Calculated properties

With LDA, we obtain for Mo1 Se7 Te1 Ti2 Zr1 [Pm, no. 6] (remark: doubtful: it includes the strain energy of another functional's geometry) an energy of mixing from Ti2Zr2Se7Te and Ti2Mo2Se7Te in the Pm structure of 34.46 meV/atom.